Simulation summary

nickel boride (Ni3B) (Pnma, no. 62), (101) facet, spin polarization neglected by DFT (r2SCAN) → work function 4.72 eV
antiperovskite Mn3RhN, (111) facet by DFT (r2SCAN) → work function 4.83 eV
hafnium tantalum carbide (HfTaC2) (R-3m, no. 166), (10-14) facet by DFT (r2SCAN) → work function 3.46 eV
Ho-Fe-Al compound Ho2Fe3Al (R-3m, no. 166), (10-11) facet by DFT (r2SCAN) → work function 2.74 eV
Ca-Ni-Zn compound CaNi3Zn2 (Cmmm, no. 65), (130) facet, spin polarization neglected by DFT (r2SCAN) → work function 3.94 eV
calcium copper phosphide (CaCu2P2) (I4/mmm, no. 139), (103) facet by DFT (r2SCAN) → work function 3.85 eV
TiAl3-type TaPd3, (114) facet by DFT (r2SCAN) → work function 4.52 eV
Sr-Au-Pb compound Sr2AuPb2 (C2/m, no. 12), (20-1) facet by DFT (r2SCAN) → work function 2.71 eV
B2 RuAl (Pm-3m), (210) surface by DFT (r2SCAN) → work function 4.33 eV
Pr-Ni-Hg compound PrNiHg (Cmcm, no. 63), (111) facet, spin polarization neglected by DFT (r2SCAN) → work function 3.41 eV
Y2BC2 (I4/mmm), (110) surface by DFT (r2SCAN) → work function 2.53 eV
cohenite (Fe3C), (111) facet by DFT (r2SCAN) → work function 4.17 eV
tetragonal tungsten bronze Ba3Nb5O15, (110) facet by DFT (r2SCAN) → work function 2.40 eV
scandium titanium nitride (ScTi2N3) (P-3m1, no. 164), (10-12) facet by DFT (r2SCAN) → work function 2.48 eV
Sr-Au-Cd compound SrAu2Cd5 (Immm, no. 71), (103) facet by DFT (r2SCAN) → work function 3.70 eV
YMoC2 (Pnma), (101) surface by DFT (r2SCAN) → work function 2.64 eV